According to ωB97X-D3(BJ), the gas-phase protolysis GaFI2 + HI → GaI3 + HF has a Ga-F distance (reacting bond in the first reactant) of 1.75 Å, a Ga-F Mayer bond order (reacting bond in the first reactant) of 1.01, a Hirshfeld charge on the Ga in the first reactant of 0.46 e, a H-I distance (reacting bond in the second reactant) of 1.61 Å and a H-I Mayer bond order (reacting bond in the second reactant) of 0.99.
According to ωB97X-D3(BJ), the vapor-phase ligand metathesis of GaH₂F with SiH₄ giving GaH₃ and SiH₃F has a Ga-F distance (reacting bond in the first reactant) of 1.76 Å, a Ga-F Mayer bond order (reacting bond in the first reactant) of 0.95, a Hirshfeld charge on the Ga in the first reactant of 0.54 e, a Si-H distance (reacting bond in the second reactant) of 1.48 Å, a Si-H Mayer bond order (reacting bond in the second reactant) of 0.96 and a Hirshfeld charge on the Si in the second reactant of 0.29 e.
At the ωB97X-D3(BJ) level, the reaction of Ga(CH₃)F₂ with HF to form GaF₃ and CH₄ in the gas phase shows a Ga-F distance (new bond in the first product) of 1.73 Å, a Ga-F Mayer bond order (new bond in the first product) of 1.06, a Hirshfeld charge on the Ga in the first product of 0.83 e, a H-C distance (new bond in the second product) of 1.10 Å and a H-C Mayer bond order (new bond in the second product) of 1.00.
At the ωB97X-D3(BJ) level, the entrance-channel complex of the gas-phase GaF₃ + HBr → GaBrF₂ + HF protolysis (singlet) shows a Ga-F distance (bond that the reaction breaks) of 1.75 Å, a Ga-F Mayer bond order (bond that the reaction breaks) of 0.97, a H-Br distance (bond that the reaction breaks) of 1.43 Å, a H-Br Mayer bond order (bond that the reaction breaks) of 0.95, a Ga-Br distance (bond that the reaction forms) of 2.62 Å and a Ga-Br Mayer bond order (bond that the reaction forms) of 0.36.